First-principles data

binary-encounter-Bethe (BEB) theory on Hartree-Fock orbitals with an ωB97M-V threshold gives gaseous Hf(OMe)4(NCMe) (name: (acetonitrile)tetramethoxohafnium) (remark: not checked against measurements; Hartree-Fock's electronic state may differ from DFT's) a total electron-impact ionization cross section at 10 eV of 0.230 Å², a total electron-impact ionization cross section at 12 eV of 1.01 Å², a total electron-impact ionization cross section at 15 eV of 3.15 Å², a total electron-impact ionization cross section at 20 eV of 8.43 Å², a total electron-impact ionization cross section at 30 eV of 17.2 Å² and a total electron-impact ionization cross section at 50 eV of 25.2 Å².

rev-vdW-DF2 predicts that Ti(CH3C(CH2)CH3)(N(CH3)2)2Cl adsorbed on Al-terminated γ-TiAl(110) (remark: some starts fell apart, so it may be short-lived) has a net Bader charge on the adsorbate of -2.39 e, a work function change on adsorption (one adsorbate per 1.83 nm²) of -0.32 eV and a highest harmonic wavenumber of the adsorbate of 3025 cm-1.

transition-state theory on HSE06-D3(BJ)//r²SCAN+rVV10 gives the reaction Si2H6(g) + H* → SiH3* + SiH4(g) (exchange with a surface group; the molecule's Si atom gives one of its own H atoms to the leaving group, and takes the surface's) at a surface Si atom on strained Si(001)-2x1:H (+1.5% in-plane, negative for compression) (2.44 nm² surface cell) (remark: not checked against measurements) a log10 of the rate constant of crossing the barrier in s⁻¹ (from the adsorbed state, 800 °C) of 3.8 and a log10 of the rate constant of crossing the barrier in s⁻¹ (from the adsorbed state, 1000 °C) of 5.2.

r2SCAN gives wurtzite GaN alloyed with La at 33.3% of the cation sites ((0001) layer biaxially strained by +1%, one Ga$_{32}$La$_{16}$N$_{48}$ quasirandom cell, no configurational averaging) (remark: not checked against measurements) a lattice constant a of 3.479 Å and a lattice constant c of 5.480 Å.

r²SCAN+rVV10 gives the band of the Si-H stretch of SiH3 bonded to Si (the higher in wavenumber of 2 such; one mode per cell) at the reacting site after the step Si2H6(g) → Si2H5* + H* (at the two atoms of one dimer (bare Si and bare Si)) on clean Si0.25Ge0.75(001)-2×1 (2.5 nm² cell) (remark: not checked against measurements; this method's intensities are noisy on Si and Ge, and weak ones by twofold or more; the product may have lower forms) an infrared intensity (per cell, field normal to the surface) of 6.0 km/mol.

rev-vdW-DF2 predicts that the step in which adsorbed CH$_{2}$ and adsorbed O react to give adsorbed CH and adsorbed OH on Ir(111) (remark: not checked against measurements) has a reaction energy (each species adsorbed separately) of -0.49 eV.

r²SCAN-D4/SMD//B3LYP-D4 predicts that Si-O hydrolysis of Si(OH)$_{3}$-OGa(OH)$_{2}$(H$_{2}$O)(aq) by H2O (Ga silicate cluster) (associative route in pure H₂O, 3 explicit waters in addition to the reactants) (remark: this method missed its lab check; includes the metal's uptake of water; the metal may hold too few waters; forms with a further bridge, which can be much lower, were left out) has a Gibbs energy of the reactant complex relative to the separated reactants (25 °C) of -25.8 kJ/mol, a Gibbs energy of the first transition state relative to the separated reactants (Si-O forms, 25 °C) of 40.7 kJ/mol, a Gibbs energy of the first intermediate relative to the separated reactants (adduct, 25 °C) of 38.8 kJ/mol, a Gibbs energy of the second transition state relative to the separated reactants (H transfer, 25 °C) of 48.5 kJ/mol, a Gibbs energy of the second intermediate relative to the separated reactants (adduct, 25 °C) of 30.4 kJ/mol and a Gibbs energy of the third transition state relative to the separated reactants (Si-O breaks, 25 °C) of 39.9 kJ/mol.

RPA@PBEsol//r²SCAN+rVV10 predicts that pyridine adsorbed on bare anatase TiO2(101) (0.86 intact molecules per nm²) has an adsorption energy (negative if bound) of -1.24 eV.

r²SCAN + T-matrix and Boltzmann transport predicts that B on Zn's site in ZnInGaO4 (R3m) (ordered model, charge +1, no free-carrier scattering, averaged over directions) (remark: this method missed its lab check on dopants that give free carriers; the defect's scattering is probably a little low; the real, disordered material conducts heat much less well) has a threshold defect concentration (lowering the lattice thermal conductivity at 300 K by 10%) of 3.6e+19 cm⁻³ and a threshold defect concentration (lowering the lattice thermal conductivity at 300 K by 50%) of 8.7e+20 cm⁻³.

RPBE on rescaled r²SCAN geometries (VASP) gives Se on Ru's site at the intrinsic stacking fault on (111) in Ru (Fm-3m) (remark: not checked against measurements; the reference site may not be converged) a segregation energy (on the site nearest the fault plane, negative if bound) of 0.615 eV and a segregation energy (on the lowest site near the fault, negative if bound) of -0.016 eV.

scalar-relativistic CCSD(T) gives an isolated neutral Cd–Os atom pair (lowest-lying state found, classical elastic scattering, repulsive part of the interaction, vs. relative kinetic energy) (remark: not checked against measurements) a momentum-transfer cross section (at 100 eV) of 5.48 Å² and a momentum-transfer cross section (at 300 eV) of 3.54 Å².

HSE06 on r²SCAN geometries predicts that a Ga atom (bonded to 5 O; 3.49 Å from the defect) at interstitial H (charge +1; as a hydroxyl; nearest metals Ga at 2.3 Å, Ga at 2.6 Å, Ga at 2.6 Å, Ga at 2.7 Å and Ga at 2.9 Å) in amorphous In-Ga oxide (In:Ga = 1:5) (remark: such values missed their lab check; a learned potential made the glass) has a quadrupole coupling C_Q of ⁷¹Ga of 9.8 MHz.

B2GP-PLYP-D3(BJ)//ωB97X-D3(BJ) gives the reaction ZnCl(NSi$_{2}$H$_{6}$)(g) → ZnCl(g) + NSi$_{2}$H$_{6}$(g) (remark: not checked against measurements) a bond dissociation energy at 0 K of 3.95 eV.

HSE06 (partly with r²SCAN force constants) + T-matrix and Boltzmann transport gives O on P's site in zinc-blende BP (F-43m) (charge +1, no free-carrier scattering, 1e20 defects/cm³) (remark: the same calculation in r2SCAN missed its lab check on dopants that give free carriers) a mean phonon-defect scattering rate from the force-constant change alone (1.5 THz) of 0.095 ns⁻¹, a mean phonon-defect scattering rate from the force-constant change alone (2 THz) of 0.31 ns⁻¹, a mean phonon-defect scattering rate from the force-constant change alone (3 THz) of 1.8 ns⁻¹, a mean phonon-defect scattering rate from the force-constant change alone (4 THz) of 6.9 ns⁻¹, a mean phonon-defect scattering rate from the force-constant change alone (6 THz) of 91 ns⁻¹ and a mean phonon-defect scattering rate from the force-constant change alone (8 THz) of 85 ns⁻¹.

PBE0-D3(BJ) gives the gas-phase reaction Cd(NMe2) → Cd + NMe2 (remark: not checked against measurements) a bond dissociation enthalpy at 298 K of 16.2 kJ/mol and a reaction entropy at 298 K and 1 bar of 104 J/(mol K).

r²SCAN+rVV10 gives an isolated Na atom on suspended defect-free single-layer 2H-MoS$_{2}$, strained 6% biaxially in tension (at the energy maximum along the penetration reaction coordinate) a distance from the sheet's mid-plane of 0.00 Å, a Bader charge of Na of 0.81 e, a Hirshfeld moment of Na of 0.00 μB, a net spin moment of 1 μB, a shortest Na-S distance of 2.48 Å and a shortest Na-Mo distance of 2.50 Å.

r2SCAN predicts that an O atom (bonded to 1 In and 2 Ga at 1.81 to 2.16 Å) in amorphous In-Ga-Zn oxide (In:Ga:Zn = 2:3:1) (defect-free, quenched sample 2) (remark: such values missed their lab check; a learned potential made the glass) has a quadrupole coupling C_Q of ¹⁷O of 4.18 MHz and a field-gradient asymmetry η of 0.57.

r²SCAN on r²SCAN+rVV10 geometries predicts that an F atom (bonded to 4 Mg of the surface) of reacted F2 (split into 2 × F (on Mg)) on clean MgO(100) surface (adsorption density 0.71 nm⁻²) (remark: other products may be lower) has a Bader charge of F (ground state) of -0.91 e, a Bader charge of F (with the core hole, counting its charge) of -0.10 e and an adsorbate's gain of Bader electrons with the core hole (which overstates the charge transfer) of 0.17.

ωB97M-V//ωB97X-D3(BJ) predicts that the gas-phase oxidative addition Rh(EtCp)(CO) + NH3 → RhH(EtCp)(NH2)(CO) has a Eckart tunneling factor at the highest transition state (100 °C) of 1.9, a Eckart tunneling factor at the highest transition state (200 °C) of 1.5, a Eckart tunneling factor at the highest transition state (300 °C) of 1.3 and a Eckart tunneling factor at the highest transition state (400 °C) of 1.2.

ωB97M-V/SMD//B3LYP-D4 predicts that the fourth intermediate in the aqueous cleavage of the Si-N bond of Si(NH2)2F-NHSiH3 (a cluster model of silicon nitride) by F⁻ (3 further explicit waters, etchant at 1 mol/L, associative path; at this point: adduct) has a Si-N Wiberg bond order (bond to the leaving group) of 0.41, an intrinsic atomic orbital charge on the central Si of 1.83 e, an intrinsic atomic orbital charge on the leaving N of -0.96 e and a Si-O Wiberg bond order (new bond) of 0.61.

transition-state theory on HSE06-D3(BJ)//r²SCAN+rVV10 predicts that the reaction PH3(g) + CH3* → PH2* + CH4(g) (exchange with a surface group; the molecule's H atom bonds to the surface group's C atom, and the rest of the molecule stays on the surface) at a surface Ga atom on otherwise clean GaAs(001)-c(4×4)α (a neighbouring As bears H, the dimer is the middle one of its block, 1.28 nm² cell) (remark: not checked against measurements) has a log10 of the rate of crossing the barrier in s⁻¹ (from the gas at 1 Torr, per free site, 400 °C) of -3.6, a log10 of the rate of crossing the barrier in s⁻¹ (from the gas at 1 Torr, per free site, 550 °C) of -2.5, a log10 of the rate of crossing the barrier in s⁻¹ (from the gas at 1 Torr, per free site, 700 °C) of -1.7, a log10 of the rate constant of crossing the barrier in s⁻¹ (from the adsorbed state, 400 °C) of 1.1, a log10 of the rate constant of crossing the barrier in s⁻¹ (from the adsorbed state, 550 °C) of 3.1 and a log10 of the rate constant of crossing the barrier in s⁻¹ (from the adsorbed state, 700 °C) of 4.5.

PBE0-D3(BJ)//ωB97X-D3(BJ) gives the gas-phase dissociative electron attachment e⁻ + NEt3 → NEt2 + C2H5⁻ (parent molecule: triethylamine) (remark: not checked against measurements) a thermochemical threshold energy at 0 K of 3.35 eV.

r²SCAN + T-matrix and Boltzmann transport predicts that Mg on Sn's site in rutile SnO2 (P42/mnm) (charge -2, no free-carrier scattering, averaged over directions) (remark: this method missed its lab check on dopants that give free carriers; the defect's scattering is probably a little low) has a lattice thermal conductivity at 300 K (1e17 defects/cm³) of 47.1 W/(m K), a lattice thermal conductivity at 300 K (1e18 defects/cm³) of 47.0 W/(m K), a lattice thermal conductivity at 300 K (1e19 defects/cm³) of 45.7 W/(m K), a lattice thermal conductivity at 300 K (1e20 defects/cm³) of 37.5 W/(m K) and a lattice thermal conductivity at 300 K (1e21 defects/cm³) of 19.2 W/(m K).

scalar-relativistic r²SCAN gives an isolated neutral Br–Ba atom pair (screened-to-unscreened ratio of the internuclear potential, for the lowest state found) (remark: not checked against measurements) a screening function (0.3 Å apart) of 0.120, a screening function (0.35 Å apart) of 0.0952, a screening function (0.4 Å apart) of 0.0747, a screening function (0.45 Å apart) of 0.0596, a screening function (0.5 Å apart) of 0.0486 and a screening function (0.6 Å apart) of 0.0338.

r²SCAN on r²SCAN+rVV10 geometries gives a C atom (in C14H17Ru; bonded to H, 2 C and Ru; one of 4 alike) of reacted Ru(EtCp)2 (split into C14H17Ru (on Al and Ru) and H (on Ru)) on clean RuAl(110) surface (adsorption density 1.00 nm⁻²) (remark: other products may be lower) a Bader charge of C (ground state) of -0.12 e, a Bader charge of C (with the core hole, counting its charge) of -1.16 e, an adsorbate's gain of Bader electrons with the core hole (which overstates the charge transfer) of 0.82 and a range of the initial-state C 1s shifts over the like atoms (highest less lowest) of 0.56 eV.

r²SCAN+rVV10//rev-vdW-DF2 predicts that the reaction C2H4* → CH2CH* + H* on Si-terminated TaSi2(10-12) (remark: the same calculation in rev-vdW-DF2 missed its lab check) has an activation barrier from the adsorbed reactant of 0.82 eV and an energy of the transition state relative to the gas-phase reactant of -0.46 eV.

r²SCAN on HSE06 geometries gives the copper–fluorine complex (Cu$_{Zn}$–F$_{O}$) in ZnO (charge +1, spin 1/2, about Cs symmetry, nucleus: Zn with 4 O at 1.96 to 2.01 Å, 3.15 Å from the atom with the most spin, mean of 2 alike) a quadrupole coupling eQVzz/h of ⁶⁷Zn of 8.25 MHz and a net spin on the atom (in its Voronoi cell) of 0.007 electrons.

transition-state theory on r²SCAN+rVV10 predicts that Mo(C6H6)2 adsorbed on a full inhibitor layer of acetic acid (bound by AcOH → C2H3O* + O* + ½ H2; 3.9 per nm²), less one molecule per cell, on clean Mo(110) (1.54 nm² supercell) (remark: not checked against measurements; a structure isn't fully relaxed; with estimated vibrations) has a Arrhenius activation energy of molecular desorption (250 °C) of 1.02 eV, a log10 of the prefactor of molecular desorption in s⁻¹ (250 °C) of 16.4, a log10 of the rate constant of molecular desorption in s⁻¹ (150 °C) of 4.3, a log10 of the rate constant of molecular desorption in s⁻¹ (250 °C) of 6.6 and a log10 of the rate constant of molecular desorption in s⁻¹ (350 °C) of 8.2.

r²SCAN with semicore states gives a Ga atom (bonded to 4 O at 1.82 to 1.88 Å) (the 2nd highest in coupling of 3 such) in amorphous Ga$_{2}$O$_{3}$ (pristine, quenched model 4) (remark: such values missed their lab check; a learned potential made the glass) a quadrupole coupling C_Q of ⁷¹Ga of -13.4 MHz.

rev-vdW-DF2 on r²SCAN+rVV10 geometries predicts that one CO molecule in hydrogenated amorphous silicon nitride (SiN:H) with 20% H (modelled as Si44N62H26) (remark: not checked against measurements; the glass is a bond-switching model; for the intact gas, which may also react with the glass; in some cells what the saddle joins is unconfirmed, or the gas reacts beyond the saddle) has a barrier to permeation (highest point of the easiest path through the glass, relative to the free gas, median over 5 cells) of 2.52 eV and a barrier to diffusion (highest point of the easiest path through the glass, relative to the lowest site, median over 5 cells) of 2.10 eV.

r²SCAN-D4//ωB97X-D3(BJ) predicts that gas-phase negative ion formation via e⁻ + PtCl(CO) → Pt(CO) + Cl⁻ (remark: not checked against measurements; includes a large, rough spin-orbit shift) has a thermochemical threshold energy at 0 K of -0.40 eV.

r²SCAN on r²SCAN+rVV10 geometries predicts that the reaction Si-O + H2O → Si-OH + H-O of one molecule with one Si-O bond in Si$_{42}$C$_{10}$O$_{64}$ model of amorphous silicon oxycarbide containing 9 at.% carbon and no hydrogen (breaking one 1.68 Å bond picked so that both TS and product lie low in energy, where the target Si bonds to 3 O and 1 C and the outgoing O has 2 bonds to Si meeting at 125°) (remark: not checked against measurements; the glass is a bond-switching model) has an energy of the molecule beside the bond before it reacts (relative to the free gas and the empty glass) of -0.37 eV.